Simulation summary

crystal & space group & case & functional & remark & result \\
\hline
gaseous MoCp(CO)2 & - & name: dicarbonyl(cyclopentadienyl)molybdenum & ωB97M-V//ωB97X-D3(BJ) & - & Mo-centred 4d character of the orbital holding the additional electron in the structurally relaxed anion 66 %; C-centred 2p character of the orbital holding the additional electron in the structurally relaxed anion 22 %; O-centred 2p character of the orbital holding the additional electron in the structurally relaxed anion 9 %; rms radius of the added electron's orbital at the anion equilibrium geometry 1.8 Å \\
Co adlayer on the Si-terminated CoSi2(111) surface & - & simulation cell of 1.12 nm² in the surface plane & RPBE//rev-vdW-DF2 & not checked against measurements; the surface itself rearranges & adsorbate formation energy averaged over the layer, 23.3 nm⁻², taking Co(s) as the zero of energy for Co 0.21 eV \\
a-InGaZnO4 (low density, 5.24 g/cc) & - & Ga atom (bonded to 5 O; to 4 O without the defect; 2.96 Å from the defect) at interstitial H (charge -1; as a hydroxyl; nearest metals Zn at 2.7 Å, In at 2.7 Å, Ga at 3.0 Å, Ga at 3.1 Å and In at 3.2 Å) & r2SCAN meta-GGA & not checked against measurements; a learned potential made the glass; metals trap two of the electrons, and in HSE06 such forms are almost never as stable as charge +1; includes a lasting rearrangement of the glass; without the cell's charged background, about 0.2 eV higher per unit of positive charge; with the core hole its sign may differ & Ga 1s XPS binding energy shift (initial-state approximation) referenced to the mean of all Ga sites in the defect-free film -0.09 eV; initial-state ΔBE(Ga 1s) vs. the same atom without the defect 0.07 eV \\
a-In–Ga–Zn–O with cation ratio In:Ga:Zn = 1:1:2 & - & O atom (bonded to 2 In and 2 Zn; 3.64 Å from the defect) at an O vacancy holding one H (charge +1; as H on metal; the missing O was bonded to 1 In and 3 Zn; nearest metals Zn at 1.8 Å, In at 2.1 Å, Zn at 2.3 Å, Zn at 2.5 Å and Zn at 3.6 Å) & r2SCAN meta-GGA & not checked against measurements; a learned potential made the glass; without the cell's charged background, about 0.2 eV higher per unit of positive charge; with the core hole its sign may differ & O 1s XPS binding energy shift (initial-state approximation) referenced to the mean of all O sites in the defect-free film 0.64 eV; initial-state ΔBE(O 1s) vs. the same atom without the defect 0.14 eV \\
α-germanium(II) telluride & - & F(i) & HSE06 hybrid DFT & - & d_NN(F–Ge) at q = +1 1.90 Å; d_NN(F–Ge) at q = -1 2.21 Å \\
SiGe (F-43m) with In replacing 3.12% of the Ge atoms (7.3×10²⁰ cm⁻³) & - & ordered-alloy model without spin-orbit coupling, periodic arrangement of neutral dopant atoms, undoped bulk r2SCAN cell dimensions & HSE06 on r2SCAN geometries & not checked against measurements & position of the L conduction-band minimum relative to E_c before doping 0.427 eV; Δ(E_L − E_c) of the L conduction valley on doping 0.019 eV \\
elementary step RuO4* → RuO3* + O* on O-covered Ru(10-15) with 8.9 preadsorbed O atoms per nm² & - & simulation cell of 1.35 nm² in the surface plane & rev-vdW-DF2 & this method missed its lab check on clean surfaces' barriers; the layer rearranges into a higher form than its reference, and a lower one may exist; the barrier may be too high, as the path starts above the reactants' lowest state; the search may have missed a lower arrangement of the layer; the saddle is mainly another motion than the bond's breaking & transition-state energy relative to the adsorbed reactant 0.62 eV \\
water-solvated [TiO(C3H2O4)(H2O)3] complex & - & distorted octahedral, singlet, ligand bound by 2 carboxyl O; ligand, in any protonation state: malonate & B3LYP-D4/C-PCM with no outer waters & - & highest normal-mode frequency (harmonic) 3838 1/cm \\
e + Zr(OH)4 → OH + Zr(OH)3+ + 2e (dissociative ionization, gas phase) & - & - & CCSD(T)//ωB97X-D3(BJ) & not checked against measurements & thermochemical threshold E_th(0 K) 11.81 eV \\
adsorbed Ta(CH3)3Cl2 + adsorbed H → adsorbed Ta(CH3)2Cl2 + adsorbed CH4 on Si-terminated TaSi2(10-12) & - & - & harmonic transition-state theory on RPBE//rev-vdW-DF2 & the surface itself rearranges & log10 of the reverse reaction rate per site in s⁻¹ at unit coverages and 300 °C -8.3 \\
C40 niobium disilicide & - & - & LAK & not checked against measurements & areal ballistic conductance for transport normal to the (0001) plane 0.342 ×10¹⁵ S/m²; areal ballistic conductance for transport normal to the (10-10) plane 0.353 ×10¹⁵ S/m²; areal ballistic conductance for transport normal to the (11-20) plane 0.368 ×10¹⁵ S/m²; areal ballistic conductance for transport normal to the (10-11) plane 0.379 ×10¹⁵ S/m²; orientation-averaged ballistic conductance per unit area 0.371 ×10¹⁵ S/m² \\
H interstitial in amorphous In-Ga-Zn-O (In:Ga:Zn = 1:1:4) & - & model 1 (156 atoms/cell), Fermi level at E_C, reservoir ½H2 & DD-PBE0 & a learned potential made the glass; the activation energy is too high, to judge by measurements & sum of the lowest formation energy and the long-range migration barrier, charge +1 0.70 eV \\
amorphous SiOCN with 11 at.% H (Si40O40N18C10H14 model) & - & one CO2 molecule, at one cell's bottleneck, in a ring of 10 Si, 3 C and 7 O atoms, centred 1.48 Å from the nearest atom of the undisturbed glass, closest contact O to H 2.06 Å, at the transition state & r2SCAN+rVV10 & the glass is a bond-switching model; for the intact gas, which may also react with the glass & 7th highest harmonic vibrational wavenumber of the guest in the rigid glass 160 1/cm; 8th highest harmonic vibrational wavenumber of the guest in the rigid glass 80 1/cm \\
the reaction SiHN(C(CH3)(NCH(CH3)2))(CH(CH3)2)* → SiN(C(CH3)(NCH(CH3)2))(CH(CH3)2)* + H* on Si-terminated NiSi2(111) & - & - & r2SCAN+rVV10//rev-vdW-DF2 & not checked against measurements & ΔE of reaction with adsorbates at infinite separation -0.19 eV \\
gaseous LaCp2⁺ & - & singlet, cation of: bis(cyclopentadienyl)lanthanum & ωB97X-D3(BJ) & - & minimum La–C distance between central atom and ligand 2.691 Å; maximum centre-to-ligand La–C distance 2.752 Å; Cp(centroid)–La–Cp(centroid) angle 129 deg \\
bulk LaCl3 & P63/m & etch reaction LaCl3(s) + 3 H2(g) → LaH3(g) + 3 HCl(g) & rev-vdW-DF2//r2SCAN+rVV10 & only r2SCAN+rVV10 has a lab check's verdict & ΔE_overall per atom removed 10.51 eV \\
a-In–Ga–Zn–O with cation ratio In:Ga:Zn = 3:1:1 & - & O atom (neighbours In at 2.01 Å (which has 5 O), In at 2.07 Å (5 O), In at 2.08 Å (6 O); 2.83 Å from the defect) at an O vacancy (charge 0; the missing O was bonded to 3 In; nearest metals In at 1.7 Å, In at 1.8 Å, In at 2.2 Å, In at 3.2 Å and Ga at 3.6 Å) & HSE06 on r2SCAN geometries & such values missed their lab check; a learned potential made the glass & ¹⁷O C_Q 4.84 MHz; EFG tensor asymmetry 0.74 \\
vapor-phase ligand metathesis of BCl3 with Al(CH3)3 giving BCl2CH3 and Al(CH3)2Cl & - & - & transition-state theory with Eckart tunneling on ωB97M-V//ωB97X-D3(BJ) & not checked against measurements; overstated, as the saddle lies below the reactants & log₁₀ of the rate coefficient in cm³ molecule⁻¹ s⁻¹ at 100 °C in the high-pressure limit -15.3; log₁₀ of the rate coefficient in cm³ molecule⁻¹ s⁻¹ at 200 °C in the high-pressure limit -15.1; log₁₀ of the rate coefficient in cm³ molecule⁻¹ s⁻¹ at 300 °C in the high-pressure limit -14.9; log₁₀ of the rate coefficient in cm³ molecule⁻¹ s⁻¹ at 400 °C in the high-pressure limit -14.8 \\
Lu4PdGa12 & Im-3m, cubic & DFT-r2SCAN optimised crystal structure & PBEsol + Boltzmann transport with a constant mean free path & the same calculation in r2SCAN missed its lab check & apparent carrier concentration from the magnitude of the mean Hall coefficient at 295 K 0.875 ×10²² cm⁻³; μ_H/λ at 295 K (mean free path λ in nm) 2.43 cm2/V·s \\
t-Hf0.5Zr0.5O2:Sr (P42/nmc) with 3.12% Sr on the cation sublattice and 1.56% charge-compensating V_O on the O sublattice & - & epitaxially strained to the (001) plane of the polar phase at -1% biaxial strain, in its own lowest-energy orientation, single Zr16Hf15SrO63 SQS & DFT (PBEsol) & not checked against measurements & average high-frequency dielectric constant ε_∞ 5.32 \\
ferroelectric lithium metaniobate & R3c, rhombohedral & Zn(i) & DD-RSH-CAM & a lower state may be missing; the guest may have taken a host atom's site; this method missed its lab check on levels & zero-phonon energy for hole capture at a centre of charge +1 5.25 eV; reorganisation energy λ for hole capture by a centre of charge +1 1.02 eV; ⟨ħω⟩ (h⁺ capture, initial q = +1) 87 meV; lower limit on the Huang–Rhys factor for hole capture by a center of charge +1 11.7; classical barrier ΔE_b for non-radiative hole capture in the +1 charge state 4.36 eV; vertical emission energy for radiative hole capture by the +1 state 4.22 eV \\
amorphous MoO3 with 4.1 OH per nm² (a model of molybdenum's native oxide) & - & reaction butanal → butanal* (bound by its C and its O), 1.46 nm² cell, gas at 10 Pa & transition-state theory on rev-vdW-DF2//r2SCAN+rVV10 & this method missed its lab check on sticking probabilities; a lower path may exist; one patch of a glass that a learned potential made; the product can fall back, so it assumes a further step that takes 1 s; with estimated vibrations & log10 of the net rate per site in s⁻¹ at 150 °C, ignoring competing reactions -9.7; log10 of the net rate per site in s⁻¹ at 250 °C, ignoring competing reactions -10.6; log10 of the net rate per site in s⁻¹ at 350 °C, ignoring competing reactions -11.3; log10 of the net rate per site in s⁻¹ at 450 °C, ignoring competing reactions -11.7 \\
copper & Fm-3m, cubic & Ni_Cu at the (111) CTB & r2SCAN meta-GGA & this method missed its lab check & change in fault energy per 1% of sites, estimated for a dilute random solid solution 0.6 mJ/m² \\
gallium monoarsenide & F-43m, cubic & stretched equally in all directions within (110), thickness unconstrained & r2SCAN meta-GGA & on a coarse k-mesh that may miss the band edges & bandgap at the r2SCAN peak stress 0.00 eV \\